Computed values

InGaZnO4 (amorphous, low density, 4.75 g/cm³), Zn atom (bonded to 4 O; 3.53 Å from the defect) at an O vacancy (charge +2; the missing O was bonded to 3 In and 1 Ga; nearest metals In at 2.0 Å, Ga at 2.2 Å, In at 2.4 Å, In at 2.8 Å and Zn at 3.5 Å) | HSE06 on r2SCAN geometries (remark: such values missed their lab check; a learned potential made the glass) | C_Q (e²qQ/h) of ⁶⁷Zn: -18.7 MHz